DFT results

Within r²SCAN+rVV10, phenol adsorbed on bare CoSi2(111), ending in a Si-Co-Si trilayer (0.91 intact molecules per nm²) (remark: not checked against measurements) is found to have an adsorption energy (negative if bound) of -0.84 eV.

Li on C's site in 4H-SiC [P63mc] (4H polytype, quasi-cubic (k) C site, charge +3, Li relaxed off the site, like an interstitial beside a vacancy, no free-carrier scattering, 1e20 defects/cm³, 300 K, relaxation-time approximation) was studied in HSE06 (partly with r²SCAN force constants) + T-matrix and Boltzmann transport (remark: the same calculation in r2SCAN missed its lab check on dopants that give free carriers; the defect's scattering is probably a little low; from a small supercell, whose images affect the defect strongly), where its phonon frequency f_50 at 50% of the accumulated κ_ph equals 2.4 THz and its mean free path below which phonons carry 50% of the heat equals 2100 nm.

Within DFT-HSE06, an O vacancy holding one H in amorphous InGaZnO4 of low density (4.75 g/cm³) (mean over 5 sites with 2 In + 1 Ga around the site) (remark: a learned potential made the glass; not checked against measurements; leaves out levels buried in the valence band; some of its traps are shallow in r2SCAN, and may ionise in a larger cell) is found to have an occupied Kohn-Sham defect level with respect to the conduction band edge, charge -1 of -0.56 eV.

Within unimolecular rate theory on CCSD(T)//PBE0-D3(BJ), gaseous CHICO (p = 10 Pa, p(N2) = 100 Pa) (remark: the same calculation in ωB97M-V missed its lab check on main-group rates; faster routes may be missing) is found to have a decadic logarithm of the maximum total rate coefficient for single-step unimolecular decomposition in s⁻¹ at 100 °C of -18.2, a decadic logarithm of the maximum total rate coefficient for single-step unimolecular decomposition in s⁻¹ at 200 °C of -11.8, a decadic logarithm of the maximum total rate coefficient for single-step unimolecular decomposition in s⁻¹ at 300 °C of -7.7, a decadic logarithm of the maximum total rate coefficient for single-step unimolecular decomposition in s⁻¹ at 400 °C of -4.8 and a temperature at which the upper bound on the total single-step unimolecular decomposition rate constant reaches 0.01 s⁻¹ of 545 °C.

Within r²SCAN+rVV10, Mo adatom (on Se face) on free-standing Janus 2H-MoSSe monolayer is found to have a thermodynamically stable charge state with the Fermi level at mid-gap of 0.00 e.

Within r²SCAN+rVV10, a free-standing (111) film of 5 cation layers cut from cubic P-43m ZrO2 (with 2 H2O taken up on each face per 45 Å² cell) (remark: not checked against measurements; the film left that phase as it relaxed, and what it became depends on the search; sensitive to the arrangement of H) is found to have an average bond length of OH bonded to 3 cations on the surface with the higher vacuum level of 2.34 angstrom and an average Bader charge of OH bonded to 3 cations on the surface with the higher vacuum level of -0.70 e.

Within HISS, H_O in a-InGaO (In:Ga = 1:5) (site-averaged) (remark: a learned potential made the glass; not checked against measurements; leaves out levels buried in the valence band, so may be too shallow; some of its traps are shallow in r2SCAN, and may ionise in a larger cell) is found to have an occupied Kohn-Sham defect level with respect to the conduction band edge, charge -1 of -2.02 eV.

The reaction Mo(C6H6)2 → C12H11Mo* + H* (by C-H scission) at a full inhibitor layer of butanethiol (bound by BuSH → C4H9S* + ½ H2; 5.9 per nm²) on clean Mo(110) surface (1.54 nm² periodic slab model) was studied in r²SCAN+rVV10 (remark: not checked against measurements; from a constrained structure, not a true saddle; the inhibitors move aside, over an unknown barrier), where its activation barrier from the adsorbed state equals 6.76 eV.

Within transition-state theory on r²SCAN+rVV10, the reaction O-[C6H11]* + HfCp(NMe2)3 → O-Hf(C5H5)(NMe2)2* + [C6H11]NMe2 (HfCp(NMe2)3 = (cyclopentadienyl)tris(dimethylamido)hafnium) at a full inhibitor layer of 3-hexyne (bound by hexyne + H* → C6H11*; 2.5 per nm²) on a-HfO2 (6.7 OH/nm²) (1.19 nm² slab cell, gas phase at 10 Pa) (remark: not checked against measurements; a higher saddle may lie on the way; an unconfirmed saddle; one patch of a glass that a learned potential made; with estimated vibrations) is found to have a log₁₀ of the Arrhenius prefactor for the surface reaction starting from the adsorbed state, in s⁻¹, at 250 °C of 8.1 and a log10 of the rate constant from the adsorbed state in s⁻¹ at 250 °C of -13.8.

The V_Al–C complex in Al3Sc (scandium trialuminide) [Pm-3m, #221] (C with 3 Al and 2 Sc neighbors, incl. Al vacancy formation, μ_C from CH4 with H2 as product, μ_Al from pure Al) was studied in PBEsol on rescaled r²SCAN geometries (remark: not checked against measurements), where its dissolution energy neglecting zero-point vibrations equals 3.88 eV and its impurity solution energy after r2SCAN zero-point correction equals 3.34 eV.

The reaction Ga(CH3)3(g) + H* → Ga(CH3)2* + CH4(g) (exchange with a surface group; the two bonds swap partners) at a surface Si atom on H-covered Si(001)-2×1 (2.36 nm² cell) was studied in r²SCAN+rVV10, where its d(Ga–Si) of the new bond in the product equals 2.40 angstrom.

Within transition-state theory on r²SCAN+rVV10 (no better than guessing on published processes), the initial uptake of tetrakis(tert-butoxo)hafnium after the inhibitor trimethoxy(propyl)silane (100 Pa; a layer with a one-molecule gap in each cell wherever it stays) on clean Cu(111) surface versus an a-HfO2 surface with 6.7 OH groups per nm² (P_prec = 10 Pa) (remark: this method missed its lab check on sticking probabilities; first steps on ideal surfaces, not a film's selectivity; one patch of a glass that a learned potential made; this approach missed its lab check on selectivity) is found to have a decadic logarithm of the uptake rate ratio r(Cu(111))/r(HfO2) at 150 °C of 12.6.

Within HSE06-D3(BJ) on r²SCAN+rVV10 geometries, bilayer Ga2S3 in the α-In2Se3 structure with oppositely polarized layers (octahedral sides inward, AbBcA BaCcB stacking) (sites labeled bottom to top, uppercase for anions and lowercase for cations) (remark: not checked against measurements) is found to have an electrostatic potential jump from the vacuum below to the vacuum above of 14.9 mV.

The complex formed by Ni incorporated on the Zn sublattice and a Zn vacancy (Ni_Zn–V_Zn) in ZnO (zinc oxide) (in the lowest-lying minimum on its diffusion path) was studied in DFT-PBEsol (remark: a rival form or path lies close; not checked against measurements), where its trace of the relaxation volume tensor for q = -2, E_F at the VBM equals -0.7 Å³ and its relaxation volume (charge state -2, electron reservoir at the CBM) equals -3.9 Å³.

Diffusion of interstitial O in C54 titanium disilicide [Fddd, #70] (path: the lowest for long-range travel along one line) was studied in DFT-r2SCAN (remark: not checked against measurements), where its E_mig equals 0.48 eV.

the transition state of the gas-phase ligand exchange Pt(acac)2 + SiH2Cl2 → Pt(acac)Cl + SiH2ClOC(CH3)(CHC(CH3)(O)) (singlet path, step 1 of 2; acac: acetylacetonate) was studied in ωB97X-D3(BJ), where its r(Pt–O) of the scissile bond equals 2.00 angstrom, its Mayer bond order of the Pt–O bond broken in the reaction equals 0.65, its r(Si–Cl) of the scissile bond equals 2.11 angstrom, its Mayer bond order of the Si–Cl bond broken in the reaction equals 0.96, its platinum–chlorine distance for the bond that the reaction forms equals 2.64 angstrom and its Mayer bond order for the platinum–chlorine bond established in the course of the reaction equals 0.31.

Within HSE06 on r²SCAN geometries, an O atom (bonded to 2 In and 2 Zn; 3.17 Å from the defect) at an O vacancy (charge +2; the missing O was bonded to 2 In and 2 Zn; nearest metals In at 2.4 Å, Zn at 2.7 Å, In at 2.8 Å, Zn at 3.2 Å and In at 3.6 Å) in amorphous In-Ga-Zn oxide (In:Ga:Zn = 2:1:2) (remark: such values missed their lab check; a learned potential made the glass; includes a lasting rearrangement of the glass) is found to have an oxygen-17 quadrupolar coupling C_Q of 3.01 MHz.

Within a collision-limit estimate on CCSD(T)//PBE0-D3(BJ), the gas-phase reaction SnCpCl3 → SnCpCl2 + Cl (remark: not checked against measurements) is found to have a log₁₀ of the upper-bound high-pressure-limit rate coefficient in s⁻¹ at 200 °C of -21.0, a log₁₀ of the upper-bound high-pressure-limit rate coefficient in s⁻¹ at 300 °C of -14.3 and a log₁₀ of the upper-bound high-pressure-limit rate coefficient in s⁻¹ at 400 °C of -9.5.

the reaction AlH3Cl* → AlH2Cl* + H* on Al-terminated θ-CuAl2(001) was studied in r²SCAN+rVV10//rev-vdW-DF2 (remark: this method puts whole depositions too far uphill), where its reaction energy for separately adsorbed reactants and products equals 0.36 eV.

a regular Si-Si bond with added F near the interface of nitrided SiO2 on Si(001) (1.2 Å on the silicon side of interface no. 1) was studied in DFT-r2SCAN (remark: one site in one model; shallow levels aren't counted; the defect moves or rebonds away from this site), where its stable defect charge at E_F − E_V = 0, with E_V that of Si equals 1 e and its stable charge state at the Si CBM equals -1 e.

The etch step (*O)Si(CH3)3 + HCl(g) → (*O)SiCl(CH3)2 + CH4(g) (HCl replacing CH3) on α-cristobalite SiO2(101) with 2.4 OSiMe3 and 2.4 OH per nm² (1.63 nm² cell) was studied in r²SCAN+rVV10 (remark: not checked against measurements), where its ΔE_ads before reaction (negative if bound) equals -0.49 eV, its reaction energy ΔE = E(separated products) − E(separated reactants) equals -1.28 eV, its E(adsorbed products) − E(separated reactants) equals -1.44 eV and its product desorption energy equals 0.17 eV.

Within ωB97M-V/C-PCM//B3LYP-D4 with no outer waters, the reaction [Ru(H2O)6]³⁺ + C9H6NO⁻ ⇌ [Ru(C9H6NO)(H2O)4]²⁺ + 2 H2O in aqueous solution (ligand, in any protonation state: 8-hydroxyquinolinate) (remark: the same calculation in ωB97M-V/SMD missed its lab check) is found to have a log K for binding at 25 °C of 46.5.

Within HSE06 (partly with r²SCAN force constants) + T-matrix and Boltzmann transport, the F interstitial (F_i) in GaN (gallium nitride) (q = -1, defect density 1×10²⁰ cm⁻³, without phonon-carrier scattering, orientational average) (remark: the same calculation in r2SCAN missed its lab check on dopants that give free carriers; the defect's scattering is probably a little low) is found to have a lattice thermal conductivity κ_L at 300 K for a boundary mean free path of 20 nm of 18.6 W/(m K), a lattice thermal conductivity κ_L at 300 K for a boundary mean free path of 100 nm of 45.8 W/(m K) and a lattice thermal conductivity κ_L at 300 K for a boundary mean free path of 1000 nm of 95.5 W/(m K).

the gas-phase reaction Zr(SiCl3)(NMe2)3 → Zr(NMe2)3 + SiCl3 was studied in a collision-limit estimate on ωB97M(2)//PBE0-D3(BJ) (remark: not checked against measurements), where its log₁₀ of the upper-bound high-pressure-limit rate coefficient in s⁻¹ at 200 °C equals -16.7, its log₁₀ of the upper-bound high-pressure-limit rate coefficient in s⁻¹ at 300 °C equals -10.3 and its log₁₀ of the upper-bound high-pressure-limit rate coefficient in s⁻¹ at 400 °C equals -5.8.

a single Ni_ad on clean W2N(001) (β-Mo2N type, tetragonal) was studied in RPBE (remark: the same calculation in r2SCAN+rVV10 missed its lab check on barriers; the adatom is metastable, as it's lower once it enters or rearranges the surface; the surface is metastable, as it has a lower form), where its lowest hopping diffusion barrier equals 1.037 eV and its E_a for hopping along the second-fastest diffusion direction equals 1.080 eV.

the CsCl-type IrAl(110) / Si-terminated fluorite NiSi2(111) junction (listed from the bottom up, strained by up to 1.6%, each crystal's close-packed rows turned from the last one's by 9°) was studied in RPBE (remark: the same calculation in r2SCAN missed its lab check; an idealized interface), where its adhesion energy of NiSi2 on IrAl equals 1.82 J/m².

Within ωB97M-V//ωB97X-D3(BJ), the gas-phase abstraction TiCpCl3 + CH3 → TiCpCl2 + CH3Cl is found to have a κ_Eck at 100 °C for the highest-lying TS of 1.4, a κ_Eck at 200 °C for the highest-lying TS of 1.2, a κ_Eck at 300 °C for the highest-lying TS of 1.1 and a κ_Eck at 400 °C for the highest-lying TS of 1.1.

Within TASK on r²SCAN geometries, SiGe (F-43m) with Bi on 3.12% of the Si sites (7.3×10²⁰ cm⁻³) (ordered alloy, periodic array of neutral dopants, at the undoped r2SCAN lattice, no spin-orbit coupling) (remark: not checked against measurements) is found to have a ratio of free-electron concentration to dopant concentration of 1.

the gas-phase dissociative electron attachment e⁻ + HCOOMe → OCH3⁻ + HCO (parent molecule: methyl formate) was studied in r²SCAN-D4//ωB97X-D3(BJ) (remark: not checked against measurements), where its thermodynamic threshold energy at 0 K equals 2.66 eV.

an adatom of Cl on free-standing monolayer 1T-PtSe2 was studied in DFT-HSE06, where its thermodynamically stable charge state with the Fermi level at mid-gap equals 0.00 e, its upper limit of the stable charge-state range equals 1 e and its most negative stable charge state equals -1 e.

DB_Si (back-bonded to 1 Ge + 1 O + 1 Si) in the near-interface region of SiO2/Si0.5Ge0.5(001) with Si0.5Ge0.5 strained in plane to Si (0.7 Å into the Si0.5Ge0.5 from interface 2, total charge +1, reaction: among the atoms of Si-H + H in a bond of the channel, a step that breaks Si-H and Si-H and forms Si-Si and H-H) was studied in HISS (remark: one path at one site in one model; a more direct path may be much lower; the H2 is bound to the site; the same calculation in HSE06 missed its lab check), where its E_saddle w.r.t. isolated dangling bond (q = 0) + H2(g) + hole at the Si0.5Ge0.5 VB edge equals 1.15 eV.

H2 adsorbed on Ni/Si-terminated NiSi(111) precovered with 5.2 H per nm² (1.16 nm² cell) was studied in r²SCAN+rVV10//rev-vdW-DF2 (remark: the same calculation in rev-vdW-DF2 missed its lab check on clean surfaces; the search may have missed a lower arrangement of the layer; it binds differently on the clean surface), where its coverage-induced change in adsorption energy from the clean surface (positive if weaker) equals -0.14 eV.